Relaxed structures from a DFT study of N on Si's site at the C core of the Frank partial of vacancy type in SiC (P63mc)

They can include metastable forms and reference structures, such as a clean host or a free molecule. Learned potentials proposed many of the starting structures, and made any amorphous part.

The defect in the dipole's cell (C360NSi359, charge +2, net moment 1 μB), relaxed in r2SCAN:
720
Lattice="15.9459 -19.0004 0.0069 16.0182 19.0004 0.1043 0 0 12.3107" pbc="T T T"
C 15.935 -9.071 0.033
Si 14.178 -8.362 0.027
Si 19.475 -8.438 0.048
Si 10.652 -5.563 0.024
C 19.482 -6.55 0.073
C 14.193 -6.48 0.056
Si 15.982 -5.929 0.073
Si 21.237 -5.868 0.075
C 16.025 -4.056 0.111
C 21.252 -4.002 0.096
C 10.684 -3.675 0.081
Si 17.793 -3.438 0.113
Si 12.526 -3.315 0.117
Si 10.785 3.772 0.125
Si 21.252 3.989 0.145
Si 16.042 4.063 0.148
C 10.7 5.609 0.095
Si 7.124 5.729 0.051
C 16.014 5.933 0.118
C 21.278 5.851 0.105
Si 12.475 6.387 0.107
Si 17.777 6.573 0.112
C 7.133 7.635 0.055
C 12.473 8.257 0.089
C 17.77 8.464 0.089
Si 10.664 8.684 0.077
Si 15.996 9.083 0.087
C 17.864 -1.564 0.152
C 12.618 -1.469 0.209
Si 16.128 -0.932 0.165
Si 21.357 -0.915 0.151
C 16.116 0.933 0.192
C 10.885 0.978 0.225
Si 14.389 1.561 0.2
Si 19.54 1.551 0.221
C 14.297 3.416 0.154
C 19.494 3.422 0.154
Si 10.902 -0.832 0.308
C 21.274 0.915 0.304
Si 6.399 0.274 1.24
C 25.259 0.46 1.346
C 7.979 -3.344 1.425
C 2.632 -2.9 1.448
Si 4.458 -2.315 1.428
C 4.54 -0.358 1.369
Si 0.794 0.325 1.429
C 16.789 -16.753 1.47
C 18.622 -14.203 1.517
C 13.235 -14.036 1.501
Si 15.032 -13.486 1.513
Si 20.406 -13.522 1.54
C 15.043 -11.567 1.543
C 9.732 -11.096 1.521
Si 13.286 -10.82 1.538
C 7.944 -8.387 1.504
Si 11.513 -8.144 1.542
C 6.156 -5.685 1.482
Si 7.959 -5.252 1.468
Si 24.227 -1.104 1.539
C 30.9 -0.305 1.539
Si 27.187 0.532 1.479
C 6.381 2.264 1.473
Si 2.666 2.879 1.469
C 20.404 -11.597 1.567
Si 18.608 -10.998 1.559
C 18.6 -9.099 1.581
C 13.265 -8.924 1.558
C 23.927 -8.756 1.595
Si 16.831 -8.457 1.579
Si 22.121 -8.311 1.593
C 16.843 -6.566 1.607
C 22.119 -6.443 1.61
C 11.515 -6.253 1.561
Si 18.611 -5.939 1.616
Si 13.337 -5.826 1.595
Si 23.866 -5.713 1.599
C 18.644 -4.065 1.645
C 13.385 -3.969 1.641
C 23.844 -3.893 1.597
Si 20.396 -3.406 1.643
Si 9.789 -3.054 1.641
Si 25.497 -2.977 1.591
C 29.112 -2.932 1.566
C 27.367 2.522 1.563
Si 29.188 3.028 1.576
Si 8.082 3.213 1.581
Si 23.88 3.8 1.577
C 8.065 5.143 1.568
C 23.935 5.647 1.589
Si 25.756 6.004 1.602
Si 9.789 6.092 1.627
Si 20.418 6.507 1.642
C 9.802 7.972 1.615
Si 7.987 8.368 1.592
C 15.126 8.426 1.63
C 20.419 8.39 1.621
Si 23.995 8.72 1.61
Si 13.334 8.948 1.625
Si 18.657 9.076 1.623
C 13.321 10.844 1.603
C 18.641 10.975 1.604
Si 11.512 11.3 1.597
Si 22.198 11.404 1.604
Si 16.859 11.634 1.602
C 11.497 13.214 1.587
C 16.842 13.557 1.582
Si 13.217 14.09 1.579
Si 18.637 14.17 1.579
Si 14.973 16.756 1.555
Si 15.176 -3.414 1.652
C 15.254 -1.545 1.696
C 20.486 -1.545 1.684
Si 13.53 -0.906 1.727
Si 18.729 -0.937 1.694
C 13.5 0.936 1.719
C 18.69 0.928 1.75
Si 16.957 1.565 1.727
C 11.679 3.341 1.693
C 16.897 3.44 1.69
C 22.094 3.359 1.689
Si 13.423 4.002 1.688
Si 18.646 4.057 1.688
C 13.376 5.847 1.653
C 18.643 5.932 1.655
Si 15.134 6.543 1.653
Si 11.763 1.54 1.782
C 9.81 -1.193 1.903
Si 22.168 1.513 1.881
C 8.672 -0.359 2.397
C 7.269 -0.673 2.69
Si 24.48 1.275 2.832
Si 7.126 -2.613 2.93
Si 3.57 0.306 2.928
C 14.044 -16.69 3.005
Si 15.874 -16.096 3.014
C 15.916 -14.172 3.047
Si 12.383 -13.296 3.045
Si 8.847 -7.859 3.045
C 8.831 -5.956 3.025
Si 5.292 -4.982 3.015
C 5.312 -3.045 2.981
C 1.729 -0.326 2.958
C 28.062 -0.269 3.041
C 3.599 2.234 2.997
Si 5.409 2.909 3.018
Si 17.713 -13.555 3.06
C 17.719 -11.638 3.091
C 12.385 -11.38 3.073
Si 15.942 -10.968 3.087
Si 21.271 -10.897 3.111
Si 10.639 -10.569 3.063
C 15.935 -9.071 3.11
C 21.258 -9.008 3.126
C 10.602 -8.673 3.075
Si 14.178 -8.363 3.104
Si 19.476 -8.44 3.126
Si 24.799 -8.043 3.135
C 14.192 -6.481 3.131
C 24.8 -6.174 3.136
Si 15.981 -5.928 3.148
Si 10.659 -5.583 3.106
Si 26.521 -5.267 3.132
Si 22.991 -3.318 3.136
C 26.494 -3.338 3.127
Si 28.158 -2.332 3.1
C 23.153 -1.422 3.11
Si 29.962 0.357 3.074
C 24.7 3.093 3.094
Si 26.545 3.326 3.112
C 5.394 4.859 3.066
C 26.603 5.249 3.137
Si 7.135 5.711 3.109
Si 23.077 6.328 3.14
C 7.139 7.623 3.118
C 23.078 8.204 3.148
C 10.664 10.561 3.136
C 21.301 10.842 3.146
C 15.975 10.983 3.145
Si 14.176 11.555 3.139
Si 19.532 11.575 3.143
C 14.148 13.495 3.121
C 19.515 13.492 3.123
Si 15.928 14.188 3.118
C 15.905 16.118 3.097
Si 17.726 16.748 3.088
C 19.482 -6.551 3.151
Si 21.237 -5.869 3.152
C 16.023 -4.055 3.184
C 21.252 -4.002 3.173
C 10.704 -3.709 3.165
Si 17.792 -3.438 3.189
Si 12.546 -3.341 3.191
C 17.861 -1.563 3.226
Si 16.123 -0.934 3.236
Si 21.357 -0.915 3.228
C 8.993 2.859 3.172
C 14.291 3.412 3.229
C 19.494 3.421 3.231
Si 10.741 3.768 3.221
Si 21.252 3.989 3.223
Si 16.037 4.059 3.224
C 10.692 5.611 3.181
C 16.012 5.931 3.195
C 21.278 5.85 3.183
Si 12.467 6.385 3.188
Si 17.775 6.572 3.19
C 12.472 8.256 3.167
C 17.77 8.463 3.167
Si 10.663 8.683 3.154
Si 21.322 8.95 3.157
Si 15.995 9.081 3.165
C 12.674 -1.509 3.267
C 16.098 0.931 3.255
Si 14.362 1.556 3.264
Si 19.539 1.551 3.297
Si 10.983 -0.868 3.372
C 11.019 0.916 3.351
C 21.274 0.915 3.381
Si 9.225 1.054 3.484
Si 6.299 0.226 4.334
C 4.482 -0.369 4.446
C 25.259 0.46 4.424
C 16.788 -16.753 4.546
C 7.995 -3.343 4.499
C 2.621 -2.907 4.529
Si 4.44 -2.328 4.509
Si 0.789 0.325 4.507
C 6.35 2.271 4.548
Si 2.664 2.879 4.545
C 18.623 -14.202 4.593
C 13.235 -14.036 4.579
Si 15.032 -13.487 4.591
Si 20.409 -13.52 4.615
C 15.044 -11.568 4.621
C 20.406 -11.595 4.643
C 9.733 -11.095 4.599
Si 18.609 -10.997 4.636
Si 13.287 -10.82 4.616
C 13.267 -8.925 4.636
C 7.945 -8.388 4.584
Si 11.515 -8.148 4.622
C 11.518 -6.262 4.645
C 6.161 -5.685 4.56
Si 7.967 -5.25 4.551
C 29.111 -2.932 4.644
Si 24.227 -1.104 4.617
C 30.897 -0.305 4.616
Si 27.187 0.532 4.557
C 27.368 2.522 4.641
Si 14.971 16.755 4.633
C 18.599 -9.099 4.658
C 23.924 -8.756 4.67
Si 16.83 -8.456 4.656
Si 22.119 -8.31 4.67
C 16.842 -6.566 4.684
C 22.118 -6.442 4.687
Si 18.61 -5.939 4.692
Si 13.339 -5.832 4.676
Si 23.865 -5.713 4.676
C 18.642 -4.064 4.721
C 13.392 -3.979 4.724
C 23.843 -3.893 4.675
Si 15.181 -3.418 4.732
Si 20.395 -3.406 4.72
Si 9.813 -3.031 4.71
Si 25.497 -2.977 4.669
Si 29.188 3.028 4.654
Si 8.031 3.307 4.691
Si 23.88 3.8 4.655
C 8.036 5.206 4.676
C 23.935 5.647 4.667
C 13.374 5.843 4.731
C 18.642 5.93 4.733
Si 25.756 6.004 4.681
Si 9.782 6.104 4.712
Si 15.132 6.541 4.73
Si 20.418 6.506 4.72
C 9.801 7.98 4.696
Si 7.985 8.367 4.668
C 15.126 8.424 4.708
C 20.418 8.389 4.701
Si 23.995 8.72 4.689
Si 13.334 8.947 4.703
Si 18.656 9.074 4.703
C 13.32 10.843 4.681
C 18.64 10.972 4.686
Si 11.511 11.3 4.674
Si 22.199 11.403 4.684
Si 16.857 11.632 4.681
C 11.496 13.213 4.664
C 16.838 13.554 4.662
Si 13.217 14.089 4.657
Si 18.631 14.165 4.658
C 15.268 -1.552 4.776
C 20.485 -1.545 4.76
Si 13.547 -0.915 4.809
Si 18.727 -0.938 4.77
C 13.552 0.927 4.82
C 18.685 0.927 4.822
Si 16.95 1.563 4.798
C 11.678 3.322 4.766
C 16.895 3.438 4.765
C 22.094 3.359 4.766
Si 13.416 3.997 4.764
Si 18.645 4.055 4.764
C 9.954 -1.194 4.93
Si 11.822 1.512 4.872
Si 22.167 1.513 4.959
C 8.772 -0.125 5.147
C 7.329 -0.586 5.655
Si 24.48 1.275 5.911
Si 7.176 -2.536 5.988
C 1.717 -0.326 6.04
Si 3.55 0.305 6.011
C 14.044 -16.691 6.083
Si 15.874 -16.096 6.092
C 15.917 -14.172 6.124
Si 17.714 -13.555 6.137
Si 12.384 -13.296 6.123
Si 10.639 -10.568 6.142
Si 8.848 -7.855 6.124
C 8.833 -5.953 6.106
Si 5.308 -4.959 6.091
C 5.344 -3.008 6.053
C 28.063 -0.269 6.119
C 3.587 2.235 6.077
Si 5.395 2.91 6.098
C 5.387 4.865 6.146
C 17.72 -11.638 6.168
C 12.386 -11.38 6.151
Si 15.943 -10.968 6.165
Si 21.265 -10.886 6.191
C 15.936 -9.071 6.188
C 21.253 -9.001 6.204
C 10.602 -8.673 6.155
Si 14.178 -8.364 6.183
Si 19.473 -8.436 6.203
Si 24.798 -8.044 6.213
C 14.193 -6.483 6.213
C 19.479 -6.548 6.228
C 24.799 -6.174 6.214
Si 15.981 -5.929 6.228
Si 21.236 -5.868 6.229
Si 10.66 -5.576 6.187
Si 26.521 -5.268 6.21
C 10.706 -3.708 6.244
Si 22.99 -3.318 6.213
C 26.493 -3.338 6.205
Si 28.158 -2.333 6.178
C 23.152 -1.421 6.188
Si 29.962 0.357 6.153
C 8.989 2.862 6.248
C 24.7 3.093 6.172
Si 26.545 3.326 6.19
C 26.604 5.25 6.215
Si 7.116 5.748 6.202
Si 23.077 6.328 6.218
C 7.13 7.649 6.206
C 23.078 8.205 6.227
C 12.471 8.256 6.245
C 17.77 8.463 6.246
Si 10.664 8.686 6.233
Si 21.322 8.952 6.236
Si 15.995 9.081 6.243
C 10.664 10.563 6.215
C 21.303 10.844 6.225
C 15.974 10.982 6.223
Si 14.175 11.555 6.217
Si 19.537 11.581 6.221
C 14.147 13.495 6.199
C 19.526 13.504 6.2
Si 15.926 14.187 6.197
C 15.902 16.117 6.176
Si 17.721 16.747 6.168
C 16.025 -4.057 6.266
C 21.251 -4.002 6.25
Si 17.793 -3.439 6.268
Si 12.548 -3.338 6.271
C 17.867 -1.565 6.306
Si 16.131 -0.935 6.317
Si 21.355 -0.915 6.306
C 16.12 0.93 6.34
Si 14.392 1.554 6.348
C 14.295 3.411 6.305
C 19.493 3.42 6.307
Si 10.738 3.758 6.292
Si 21.251 3.989 6.3
Si 16.038 4.059 6.3
C 10.692 5.608 6.257
C 16.013 5.931 6.273
C 21.278 5.85 6.261
Si 12.465 6.383 6.265
Si 17.775 6.572 6.268
C 12.692 -1.51 6.353
Si 10.991 -0.874 6.429
C 11.037 0.916 6.438
Si 19.536 1.55 6.373
C 21.271 0.915 6.457
Si 9.225 1.035 6.551
Si 6.327 0.255 7.408
C 4.493 -0.356 7.512
C 25.259 0.459 7.502
C 16.786 -16.753 7.627
C 6.165 -5.674 7.637
Si 7.968 -5.229 7.625
C 7.997 -3.314 7.573
C 2.629 -2.901 7.604
Si 4.452 -2.311 7.581
Si 0.788 0.325 7.588
Si 27.187 0.532 7.635
C 6.35 2.288 7.626
Si 2.66 2.88 7.625
C 18.621 -14.202 7.673
C 13.236 -14.036 7.657
Si 15.033 -13.486 7.669
Si 20.405 -13.516 7.694
C 15.044 -11.567 7.699
C 20.405 -11.592 7.723
C 9.732 -11.095 7.677
Si 18.608 -10.996 7.715
Si 13.287 -10.819 7.694
C 18.599 -9.098 7.736
C 13.266 -8.923 7.715
Si 16.83 -8.456 7.735
C 7.946 -8.384 7.663
Si 22.118 -8.308 7.748
Si 11.514 -8.142 7.703
C 11.516 -6.253 7.728
Si 25.497 -2.977 7.747
C 29.111 -2.932 7.722
Si 24.226 -1.104 7.694
C 30.897 -0.305 7.697
C 27.368 2.522 7.718
Si 29.189 3.028 7.732
Si 23.879 3.8 7.732
C 23.935 5.647 7.745
C 11.496 13.214 7.742
C 16.842 13.557 7.739
Si 13.217 14.09 7.735
Si 18.637 14.171 7.734
Si 14.971 16.755 7.713
C 23.924 -8.753 7.751
C 16.842 -6.565 7.764
C 22.117 -6.441 7.765
Si 18.61 -5.938 7.772
Si 13.338 -5.829 7.757
Si 23.865 -5.713 7.754
C 18.642 -4.064 7.801
C 13.391 -3.976 7.808
C 23.843 -3.893 7.752
Si 15.181 -3.417 7.812
Si 20.395 -3.406 7.798
Si 9.811 -3.009 7.784
C 20.486 -1.545 7.84
Si 8.032 3.323 7.752
C 11.687 3.328 7.839
C 16.897 3.438 7.843
C 22.094 3.358 7.843
Si 13.422 4 7.837
Si 18.646 4.056 7.842
C 8.031 5.22 7.754
C 13.377 5.846 7.808
C 18.643 5.931 7.81
Si 25.756 6.004 7.758
Si 9.781 6.107 7.785
Si 15.134 6.542 7.807
Si 20.418 6.507 7.798
C 9.8 7.982 7.773
Si 7.984 8.372 7.751
C 15.126 8.425 7.786
C 20.419 8.391 7.779
Si 23.995 8.723 7.767
Si 13.334 8.948 7.78
Si 18.658 9.077 7.78
C 13.32 10.844 7.759
C 18.642 10.976 7.763
Si 11.511 11.301 7.752
Si 22.202 11.411 7.761
Si 16.858 11.634 7.758
C 15.274 -1.552 7.859
Si 13.556 -0.912 7.886
Si 18.728 -0.939 7.851
C 13.571 0.93 7.9
C 18.692 0.926 7.904
Si 11.844 1.52 7.936
Si 16.96 1.562 7.88
C 9.943 -1.173 8
Si 22.166 1.513 8.035
C 8.769 -0.077 8.22
C 7.299 -0.547 8.772
Si 24.48 1.274 8.988
C 5.346 -3 9.129
Si 7.171 -2.508 9.061
C 1.73 -0.323 9.119
Si 3.572 0.309 9.088
C 14.044 -16.69 9.162
Si 15.874 -16.096 9.172
C 15.916 -14.172 9.203
Si 17.713 -13.555 9.216
Si 12.383 -13.295 9.201
C 17.719 -11.637 9.247
C 12.385 -11.38 9.228
Si 15.942 -10.967 9.243
Si 10.638 -10.566 9.219
C 10.6 -8.67 9.233
Si 8.848 -7.846 9.201
C 8.832 -5.937 9.184
Si 5.311 -4.95 9.166
C 28.063 -0.269 9.197
Si 29.963 0.357 9.232
C 3.591 2.238 9.156
Si 5.396 2.919 9.172
C 24.699 3.093 9.249
C 5.387 4.869 9.227
Si 17.729 16.751 9.245
Si 21.266 -10.89 9.272
C 15.935 -9.071 9.267
C 21.254 -9.003 9.282
Si 14.178 -8.361 9.262
Si 19.474 -8.437 9.281
Si 24.798 -8.042 9.292
C 14.192 -6.479 9.294
C 19.481 -6.549 9.306
C 24.799 -6.173 9.292
Si 15.981 -5.928 9.308
Si 21.236 -5.868 9.308
Si 10.656 -5.556 9.268
Si 26.521 -5.267 9.288
C 16.024 -4.056 9.347
C 21.251 -4.002 9.328
C 10.697 -3.672 9.332
Si 17.793 -3.439 9.348
Si 12.544 -3.326 9.35
Si 22.991 -3.318 9.291
C 26.493 -3.337 9.283
Si 28.158 -2.332 9.256
C 23.153 -1.422 9.266
C 9.005 2.89 9.304
Si 26.545 3.326 9.267
C 26.603 5.249 9.292
C 10.697 5.615 9.333
Si 7.12 5.739 9.286
C 16.015 5.932 9.35
C 21.278 5.85 9.339
Si 23.077 6.329 9.295
Si 12.469 6.387 9.34
Si 17.777 6.574 9.345
C 7.133 7.642 9.292
C 23.078 8.205 9.304
C 12.472 8.258 9.322
C 17.771 8.465 9.323
Si 10.664 8.686 9.31
Si 21.323 8.955 9.313
Si 15.996 9.083 9.32
C 10.664 10.563 9.293
C 21.305 10.849 9.302
C 15.976 10.984 9.301
Si 14.176 11.556 9.295
Si 19.539 11.586 9.298
C 14.149 13.496 9.277
C 19.53 13.509 9.277
Si 15.929 14.19 9.274
C 15.907 16.12 9.254
C 17.865 -1.565 9.388
C 12.685 -1.498 9.433
Si 16.129 -0.935 9.401
Si 21.357 -0.915 9.384
C 16.125 0.93 9.424
Si 14.4 1.557 9.425
C 14.302 3.413 9.382
C 19.493 3.421 9.386
Si 10.749 3.771 9.359
Si 21.252 3.989 9.378
Si 16.044 4.062 9.378
Si 10.987 -0.85 9.496
C 11.057 0.936 9.501
C 21.274 0.915 9.536
Si 19.539 1.55 9.453
Si 9.256 1.087 9.577
Si 6.368 0.277 10.491
C 4.526 -0.352 10.596
C 25.259 0.46 10.579
C 16.789 -16.753 10.705
C 13.235 -14.035 10.734
Si 15.032 -13.486 10.746
C 7.945 -8.383 10.737
C 6.168 -5.666 10.714
Si 7.968 -5.216 10.704
C 7.99 -3.288 10.654
C 2.637 -2.897 10.683
Si 4.463 -2.304 10.658
Si 0.796 0.326 10.666
Si 27.187 0.532 10.713
C 6.357 2.296 10.697
Si 2.665 2.879 10.704
C 18.622 -14.203 10.752
Si 20.405 -13.52 10.775
C 15.043 -11.567 10.776
C 20.404 -11.595 10.803
C 9.732 -11.095 10.754
Si 18.608 -10.997 10.793
Si 13.286 -10.819 10.772
C 18.599 -9.099 10.814
C 13.264 -8.923 10.792
C 23.925 -8.754 10.83
Si 16.83 -8.456 10.812
Si 22.119 -8.309 10.826
Si 11.513 -8.141 10.777
C 16.843 -6.566 10.841
C 22.118 -6.442 10.843
C 11.515 -6.25 10.801
Si 18.611 -5.939 10.849
Si 13.336 -5.822 10.836
Si 23.865 -5.713 10.832
C 23.844 -3.893 10.83
Si 25.497 -2.977 10.825
C 29.112 -2.931 10.8
Si 24.227 -1.104 10.772
C 30.901 -0.304 10.775
C 27.367 2.522 10.796
Si 29.188 3.028 10.809
Si 8.042 3.29 10.812
Si 23.88 3.8 10.81
C 8.045 5.19 10.846
C 23.935 5.647 10.822
Si 25.756 6.004 10.836
Si 7.985 8.371 10.831
Si 23.995 8.723 10.843
C 13.321 10.844 10.837
C 18.643 10.979 10.84
Si 11.512 11.301 10.83
Si 22.204 11.415 10.838
Si 16.86 11.636 10.836
C 11.496 13.214 10.82
C 16.845 13.559 10.816
Si 13.218 14.091 10.812
Si 18.641 14.175 10.811
Si 14.973 16.757 10.789
C 18.644 -4.065 10.879
C 13.384 -3.964 10.889
Si 15.178 -3.415 10.892
Si 20.396 -3.406 10.876
Si 9.787 -2.956 10.869
C 15.258 -1.549 10.943
C 20.487 -1.545 10.918
Si 18.73 -0.938 10.929
C 11.702 3.33 10.909
C 16.897 3.44 10.923
C 22.094 3.359 10.922
Si 13.437 4.005 10.914
Si 18.647 4.057 10.92
C 13.381 5.848 10.884
C 18.643 5.932 10.888
Si 9.786 6.103 10.862
Si 15.137 6.545 10.884
Si 20.419 6.508 10.875
C 9.801 7.979 10.851
C 15.127 8.427 10.863
C 20.419 8.391 10.854
Si 13.335 8.949 10.857
Si 18.658 9.079 10.857
Si 13.535 -0.91 10.97
C 13.574 0.929 10.985
C 18.692 0.927 10.984
Si 11.867 1.529 10.983
Si 16.96 1.565 10.963
C 9.902 -1.072 11.105
Si 22.168 1.513 11.114
C 8.827 0.124 11.358
C 7.375 -0.417 11.924
Si 24.48 1.275 12.065
C 14.044 -16.69 12.239
Si 15.874 -16.096 12.248
Si 5.318 -4.946 12.245
C 5.363 -2.981 12.21
Si 7.199 -2.485 12.161
C 1.739 -0.324 12.197
Si 3.587 0.306 12.166
C 3.601 2.235 12.235
C 15.916 -14.172 12.28
Si 17.712 -13.555 12.294
Si 12.383 -13.295 12.278
C 17.718 -11.638 12.325
C 12.385 -11.38 12.306
Si 15.942 -10.968 12.321
Si 21.268 -10.892 12.349
Si 10.638 -10.568 12.296
C 10.6 -8.672 12.308
Si 8.847 -7.853 12.276
C 8.829 -5.947 12.256
Si 28.159 -2.332 12.333
C 23.153 -1.421 12.344
C 28.063 -0.269 12.274
Si 29.963 0.358 12.308
N 9.505 1.26 12.267
C 9.1 2.693 12.329
Si 5.409 2.91 12.252
C 24.7 3.093 12.327
Si 26.545 3.326 12.345
C 5.39 4.861 12.307
C 15.908 16.12 12.331
Si 17.731 16.751 12.322
C 21.256 -9.005 12.36
Si 24.8 -8.043 12.369
C 24.8 -6.173 12.37
Si 26.521 -5.267 12.365
Si 22.991 -3.318 12.369
C 26.494 -3.338 12.36
C 26.603 5.249 12.37
Si 23.077 6.329 12.372
C 23.078 8.205 12.38
Si 21.322 8.953 12.389
C 10.665 10.561 12.37
C 21.304 10.846 12.376
C 15.976 10.984 12.378
Si 14.176 11.556 12.372
Si 19.54 11.587 12.375
C 14.149 13.497 12.354
C 19.534 13.514 12.355
Si 15.929 14.19 12.351
